## ZrGe2 (Cmcm), (131) surface
RPA, on RPBE's structures results
adsorption energy of CO in the RPA: -0.90 eV

## IrAlSi (Amm2), (120) slab
RPA, on RPBE's structures results
adsorption energy of CO in the RPA: -1.58 eV

## IrPd2Al2Bi (P4/nmm), (001) surface, sites: 2
RPA, on RPBE's structures results
adsorption energy of CO in the RPA: -0.06 eV

## Ti3WC4 (Pm-3m), (100) surface, sites: 2
RPA, on RPBE's structures results
adsorption energy of CO in the RPA: -0.10 eV

## B1 HfN, (100) slab, sites: 2
RPA, on RPBE's structures results
adsorption energy of CO in the RPA: -0.79 eV

## chalcopyrite CuInTe2, (110) slab, sites: 1
the study of adsorption in the RPA (on RPBE's orbitals and r2SCAN's structures) results
adsorption energy of CO in the RPA: -0.39 eV

## Ta3In2C2 (P-3m1), (0001) surface, sites: 2
RPA, on RPBE's structures results
adsorption energy of CO in the RPA: -0.05 eV